DFT results

When Sn4Au5Cu in I4, #79 is calculated with GGA-PBEsol, the lowest optical phonon at the zone centre (negative if imaginary) is 38.83 cm⁻¹.
When CuAg8 in R-3, #148 is calculated with PET-MAD-S 1.6 (machine-learned potential), the lowest optical phonon at the zone centre (negative if imaginary) is 57.94 cm⁻¹.